With r2SCAN, we obtain for tetragonal B2CPd2Y (#139) a wavelength of the dip in reflectivity of 490 nm and a reflectance at the local minimum of the reflection spectrum of 32 %.

With r2SCAN+rVV10, we obtain for recoil-free γ-ray resonance absorption by antimony-121 in tetragonal BaFSbTe2 (#129) a δ(Sb) relative to InSb of -5.10 mm/s, an antimony nuclear quadrupole coupling e²Qq of 4.02 mm/s, an EFG tensor eigenvalue Vzz for Sb of -9.18 ×10²¹ V/m² and a quadrupole asymmetry parameter for antimony of 0.00.

Calculations on DyIrGe (Pnma) with r2SCAN yield an average interband ε₂ between 800 and 2500 nm of 23.

With r2SCAN shifted to the HSE06 gap, we obtain for LiNd4AuO8 (Cmmm) a refractive index in the long-wavelength limit of 2.08, a high-frequency dielectric constant of 4.31, an index of refraction at 589 nm of 2.12, a Δn(λ → ∞) of 0.164, a Δn at 589 nm of 0.185 and an Abbe number of 33.

Calculations on cubic CaNp3O12Rb4 (#229) with r2SCAN+U yield a mean atomic volume of 16.0 Å3/atom.

With r2SCAN+rVV10, we obtain for monoclinic C14H14Br2N4Pb (#13) an effective mass of holes in the b direction of 1.3 m0, an effective mass of holes in the c direction of 5.3 m0 and a hole effective mass along a* of 49 m0.

Calculations on hexagonal InMg5Sn3 (#193) with r2SCAN yield an EFG tensor eigenvalue Vzz for In of -3.72 ×10²¹ V/m², a quadrupole asymmetry parameter for indium of 0.00, a magnitude of e²qQ/h at the In site of 69.5 MHz, a highest pure quadrupole resonance frequency of indium of 11.6 MHz, an EFG tensor eigenvalue Vzz for Sn of -8.68 ×10²¹ V/m² and a quadrupole asymmetry parameter for tin of 0.30.

With r2SCAN, we obtain for MgPd6Sb2 (C2/m) a shortest Mg–Pd bond length of 2.66 Å and a shortest Pd–Sb bond length of 2.67 Å.

With r2SCAN+rVV10 shifted to the HSE06 gap, we obtain for La4N2Te3 (Pnma) a refractive index in the long-wavelength limit of 2.80, a high-frequency dielectric constant of 7.82, an index of refraction at 589 nm of 3.21, a Δn(λ → ∞) of 0.080, a Δn at 589 nm of 0.191 and an absorption threshold for vertical transitions at α = 1 μm⁻¹ of 1.98 eV.

Calculations on LaRuRhGa2 (I-4m2) with r2SCAN yield a magnitude of e²qQ/h at the Ga site of 10.9 MHz and a highest pure quadrupole resonance frequency of gallium of 5.74 MHz.

Calculations on hexagonal Bi5HfLa3 (#193) with r2SCAN+rVV10 yield a centre of gravity of the occupied Bi 6s states with respect to the Fermi energy of -10.88 eV, a 6p-projected electron count per Bi site in the occupied bands of 3.5 and a centre of gravity of the occupied Bi 6p states with respect to the Fermi energy of -2.45 eV.

Calculations on monoclinic BaF8HfIn2 (#10) with r2SCAN yield a 5d-projected electron count per Hf site in the occupied bands of 1.4, a centre of gravity of the occupied Hf 5d states with respect to the top of the valence band of -5.74 eV, a 2p-projected electron count per F site in the occupied bands of 5.6 and a centre of gravity of the occupied F 2p states with respect to the top of the valence band of -4.43 eV.

With r2SCAN, we obtain for monoclinic CaGa2Mg2 (#12) an optical absorption per unit volume of a small spherical particle in water between 400 and 700 nm of 14 μm²/μm³ and an optical absorption per unit volume of a small spherical particle in water between 700 and 1350 nm of 6.3 μm²/μm³.

Calculations on triclinic C13H10FNO (#2) with r2SCAN+rVV10 yield an EFG tensor eigenvalue Vzz for O of -15.2 ×10²¹ V/m², a quadrupole asymmetry parameter for oxygen of 0.27, a magnitude of e²qQ/h at the O site of 9.40 MHz, a highest pure quadrupole resonance frequency of oxygen of 2.78 MHz, an EFG tensor eigenvalue Vzz for N of -7.36 ×10²¹ V/m² and a quadrupole asymmetry parameter for nitrogen of 0.26.

With r2SCAN, we obtain for Y5IrPd4 (P4/mmm) a shortest Y–Ir bond length of 2.97 Å and a shortest Y–Pd bond length of 3.01 Å.

Calculations on Ho2ReC2 (Pnma) with r2SCAN yield a reflectance (λ = 450 nm) of 43 %, a reflectance (λ = 550 nm) of 42 %, a reflectance (λ = 633 nm) of 43 % and a reflectance (λ = 650 nm) of 43 %.

Calculations on monoclinic Ni5Si4Sr2 (#12) with r2SCAN yield an ε1 at 633 nm of -2.3 and an absorptive part ε2 of the complex permittivity for 633 nm light of 13.

Calculations on triclinic F2O6RhS2 (#2) with r2SCAN+rVV10 yield an enthalpy of formation of -1.37 eV atom⁻¹.

Calculations on monoclinic Cu5O18Te3Zn4 (#15) with r2SCAN yield a size of the spin moment per copper atom with spin-orbit interaction included of 0.67 μB.

Calculations on triclinic Br3Nb (#2) with r2SCAN+rVV10 yield a calculated energy gap of 0.39 eV.

With r2SCAN+rVV10, we obtain for monoclinic AsAuSe4Tl2 (#5) a 6s-projected electron count per Tl site in the occupied bands of 1.9, a centre of gravity of the occupied Tl 6s states with respect to the top of the valence band of -4.64 eV, a 6p-projected electron count per Tl site in the occupied bands of 1.0, a 5d-projected electron count per Au site in the occupied bands of 9.6, a centre of gravity of the occupied Au 5d states with respect to the top of the valence band of -3.61 eV and a 4s-projected electron count per As site in the occupied bands of 1.5.

With r2SCAN, we obtain for tetragonal AlGa2Ti (#119) a stiffness coefficient c11 of 212 GPa, a stiffness coefficient c12 of 100 GPa, a stiffness coefficient c13 of 47.0 GPa, a stiffness coefficient c33 of 227 GPa, a stiffness coefficient c44 of 90.4 GPa and a stiffness coefficient c66 of 132 GPa.

Calculations on Sc4CoCu2Al (R-3m) with r2SCAN yield a magnitude of e²qQ/h at the Cu site of 3.14 MHz, a highest pure quadrupole resonance frequency of copper of 1.57 MHz, an EFG tensor eigenvalue Vzz for Al of -0.58 ×10²¹ V/m², a quadrupole asymmetry parameter for aluminum of 0.00, a magnitude of e²qQ/h at the Al site of 2.05 MHz and a highest pure quadrupole resonance frequency of aluminum of 0.615 MHz.

With r2SCAN, we obtain for orthorhombic CsF6HgSr (#74) an E_above_hull of 39 meV/atom, a cohesive energy Ec of 3.57 eV atom⁻¹, a ρ_calc of 5.05 g cm⁻³ and a formation energy with SOC of -2.665 eV atom⁻¹.

Calculations on tetragonal AuCaSr (#107) with r2SCAN yield an ε1 at 633 nm of -12 and an absorptive part ε2 of the complex permittivity for 633 nm light of 8.0.

Calculations on orthorhombic AlFePd6 (#65) with r2SCAN yield a shortest Pd–Al bond length of 2.52 Å and a shortest Fe–Pd bond length of 2.57 Å.

With HSE06, we obtain for CaMnGeO4 (Pnma) a calculated Eg (direct) of 3.46 eV.

Calculations on monoclinic InSn2Sr8 (#12) with r2SCAN yield a spontaneous magnetization of 0.017 T and a spin polarization at the Fermi level of 64 %.

Calculations on orthorhombic AgF4NaZn (#74) with r2SCAN shifted to the HSE06 gap yield a refractive index along the a axis at 589 nm of 1.53, a refractive index for 589 nm light polarised parallel to the b-axis of 1.51 and a refractive index nc at 589 nm of 1.53.

With r2SCAN + spin-orbit coupling, we obtain for hexagonal AuNa5P2 (#194) a valence-band spin splitting of 0.00 meV, a valence-band spin-splitting coefficient α of 0.00 eV Å, a magnitude of the conduction-band spin splitting of 0.00 meV and a spin-splitting strength α in the conduction band of 0.00 eV Å.

Calculations on NiPtSi2 (P4mm) with r2SCAN yield a reflectance (λ = 450 nm) of 51 %, a reflectance (λ = 550 nm) of 53 %, a reflectance (λ = 633 nm) of 49 % and a reflectance (λ = 650 nm) of 48 %.

As measured, TlClO4 (Pnma) has a formation enthalpy of -138 kJ/mol (orthorhombic, 298 K). With r2SCAN, we obtain for TlClO4 (Pnma) an enthalpy of formation of -0.33 eV atom⁻¹.